Task: estimate the B3LYP-D4/C-PCM result for the first transition state in the aqueous cleavage of the Si-P bond of Si(OH)3-PH2 (a cluster model of phosphorus-doped silicon) by HF (3 further explicit waters, etchant at 1 mol/L, associative path; at this point: Si-F forms and 2 H transfers).
Answer: d(Si–P) for the bond to the leaving group 2.264 Å, imaginary frequency (absolute value) 144 1/cm, forming Si–F bond distance 2.103 Å and attack angle relative to the bond to the leaving group 82 deg